Task: estimate the HSEsol+SOC result for the (010) surface of monoclinic Ga4AlP3Sb2 in Cm (8.1 Å thick layer).
Answer: electron affinity 3.95 eV

Q: What does MS1 give for the (010) surface of monoclinic SnTiO3 in P21/m (5.6 Å thick layer)?
A: The electron affinity is 2.68 eV.

Q: What does HISS give for the (110) surface of monoclinic Ca2Ge3O8 in C2/m (5.1 Å thick layer)?
A: The electron affinity is 2.96 eV.

Task: estimate the HSE result for the (010) surface of TlF3 in Pnma (10.6 Å film).
Answer: electron affinity 7.59 eV

Q: What does r²SCAN give for the (100) surface of anatase-type TaNO (7.8 Å thick layer)?
A: The electron affinity is 4.26 eV.

Task: estimate the GGA-PBEsol result for the (100) surface of monoclinic ordered SrS0.8Se0.2 in C2/m (6.1 Å thick layer).
Answer: electron affinity 2.91 eV

Q: What does HSE give for the (010) surface of NaGaO2 in Pna21 (10.8 Å film)?
A: The electron affinity is 2.74 eV.

Q: What does WC give for the (001) surface of monoclinic WTiO4 in P21 (5.1 Å thick layer)?
A: The electron affinity is 5.57 eV.

Task: estimate the EV93 result for the (100) surface of tetragonal Tl2ZnF4 in I4/mmm (8.2 Å thick layer).
Answer: electron affinity 1.74 eV

Task: estimate the LAK result for the (11-20) surface of trigonal KBiS2 in P-3m1 (8.1 Å thick layer).
Answer: electron affinity 2.28 eV

Task: estimate the r²SCAN result for the (100) surface of tetragonal ordered Sc0.75In0.25N in I4/mmm (4.5 Å thick layer).
Answer: electron affinity 2.39 eV

Task: estimate the MS0 result for the (11-20) surface of rhombohedral Li2TlAsI6 in R-3 (10.8 Å thick layer).
Answer: electron affinity 4.18 eV

Task: estimate the GGA-PBEsol result for the (010) surface of monoclinic Sr4O3F2 in C2/m (5.4 Å thick layer).
Answer: electron affinity 1.68 eV

Q: What does rVV10 give for a freestanding sheet of trigonal Mg2SeI2 in P-3m1 (2 monolayers)?
A: The electron affinity is 3.83 eV.

Task: estimate the r²SCAN result for the (001) surface of orthorhombic TlCO2H in Pnna (8.7 Å thick layer).
Answer: electron affinity 3.11 eV

Q: What does r²SCAN give for the (010) surface of monoclinic ordered CaS0.8Se0.2 in C2/m (6.0 Å thick layer)?
A: The electron affinity is 2.38 eV.

Task: estimate the r²SCAN result for the (100) surface of YbCeSe3 in Cmcm (4.0 Å film) (remark: 4f levels left out).
Answer: electron affinity 5.32 eV

Q: What does WC give for the (11-20) surface of SrTiSb2 in R-3m (8.2 Å film)?
A: The electron affinity is 3.40 eV.

Task: estimate the r²SCAN result for the (100) surface of monoclinic MgTl2Cl4 in C2/m (11.6 Å thick layer).
Answer: electron affinity 2.89 eV

Task: estimate the r²SCAN result for the (11-20) surface of trigonal SrRuFeO6 in P312 (7.6 Å thick layer).
Answer: electron affinity 5.77 eV

Q: What does vdW-DF2 give for the (100) surface of monoclinic K2CdSbH in P21/m (21.2 Å thick layer)?
A: The electron affinity is 2.04 eV.

Task: estimate the HLE16 result for the (11-20) surface of rhombohedral Li3CuCl4 in R3m (7.6 Å thick layer).
Answer: electron affinity 2.42 eV

Task: estimate the GGA-PBEsol result for the (10-10) surface of trigonal Pb4Cd2Se5Te in P-3m1 (11.0 Å thick layer).
Answer: electron affinity 4.43 eV

Task: estimate the GGA-PBEsol result for a freestanding sheet of SnO2.
Answer: electron affinity 5.57 eV